We ran VASP (PBEsol, Makov-Payne) on vacancy on a fourfold site neighboring Sc in HfO₂ for Δμ(O) = −4.1 eV (remark: Fermi level 2 eV below the conduction edge) and found that its formation energy is 1.87 eV.
We ran r2SCAN+rVV10 on AlTaO4 (space group Cmmm) and found that its bulk modulus is 244 GPa.
When orthorhombic KMgCl₃ is calculated with r2SCAN+rVV10, the volume is 24.8 Å³/atom.
When Y₃AsS₃ (space group R3c) is calculated with r²SCAN, the volume is 21.6 Å³/atom.
We ran r2SCAN+rVV10 on LiBiO₂ (space group Ibam) and found that its net moment is 0.00 μB/atom.
When RuSb2Te (space group P-1) is calculated with r²SCAN, the density is 7.71 g/cm³, the energy above competing phases is -39 meV/atom and the cohesive energy is 3.72 eV/atom.
When ThIr₄B₄ (space group P4₂/n) is calculated with r²SCAN, the energy of formation is -0.63 eV/atom.
When the CsBaRh₄Ge₄ (001) surface (space group P4/nmm) (another cut of the same face) is calculated with r²SCAN, the surface energy is 0.52 J/m2.
We ran r²SCAN on the (111) surface of AcNiGe2 (space group Pmmn) (no spin) and found that its work function is 3.37 eV.
When SrLa₃Ga₆ (space group Amm2) is calculated with r²SCAN, the net moment is 0.00 μB/atom.
We ran HSE06 on CsNaS (space group P4/nmm) and found that its calculated band gap is 3.62 eV.
When LaRhSb (space group Pnma) is calculated with r²SCAN, the density is 8.56 g/cm³, the energy above competing phases is -12 meV/atom, the cohesive energy is 5.07 eV/atom and the states at Fermi level is 0.75 per eV per atom.
We ran PBE on NbN on 2.5 nm HfO2 and 0.4 nm SiO2, oxygen plane with 3 N, contact plane with 4 Re and found that its work of separation is 6.24 J/m².
When the Li₂PbCl₆ (0001) surface (space group P3̄1m) is calculated with HSE06, with the vacuum from r2SCAN+rVV10, the ionisation energy by HSE06 is 8.97 eV and the electron affinity by HSE06 is 6.24 eV.
Measurements on Tc (P63/mmc) find a work function of 4.58 eV (polycrystal). When the hcp Tc (101̄1) surface (space group P6₃/mmc) is calculated with PBE, the work function is 4.69 eV.
We ran DD-r2SCANH on MgSO₄ (space group R3̄c) and found that its calculated band gap is 10.35 eV.
We ran r²SCAN on Ni₂RhPt₂ (space group I4mm) and found that its largest atomic moment is 1.03 μB, its magnetisation is 0.62 T, its size of the spin polarisation at Fermi level is 56 % and its lead of parallel spins over the best other order is 5.3 meV per magnetic atom.
When Th₃In₅Po₂ (space group I4/mmm) is calculated with r²SCAN, the energy above competing phases is -4 meV/atom and the states at Fermi level is 0.37 per eV per atom.
As measured, LiYF4 (scheelite, I41/a) has a band gap of 10.3 eV (single crystal). When LiYF₄ (space group P4/nbm) is calculated with r²SCAN, the calculated band gap is 8.19 eV.
We ran the Bethe-Salpeter equation (on r2SCAN's bands) on SnB₂O₃F₂ (space group P31m) (gap: HSE06) and found that its binding energy of the lowest singlet exciton by the Bethe-Salpeter equation is 0.924 eV, its height of the first bright exciton above the lowest singlet is 0.000 meV, its total oscillator strength of the first bright exciton is 9.64 per nm³, its best-polarised oscillator strength of the first bright exciton is 14.5 per nm³ and its height of the lowest singlet exciton above the lowest triplet is 1429.4 meV.
When the Pd₅P (130) surface (space group Cmcm) is calculated with RPBE, the adsorption energy of C by RPBE is 2.44 eV.
When Si: the Si(001) surface with 2 Br and 1 H added, and 2 Si removed, structure aac9a6 is calculated with our DFT code (PBEsol), the energy from the start is -2.45 eV.
We ran PBE on the Th₂Ga (211) surface (space group I4/mcm) and found that its surface energy is 1.16 J/m2.
When MoS2, doped with 10^15.7 cm⁻³ P, grown at 675 °C with anion share 1 is calculated with VASP (PBEsol with hybrid band edges), the log10 of the holes per cm³ is 15.08, the acceptor level is 0.250 eV and the supersaturation is 0.753 eV.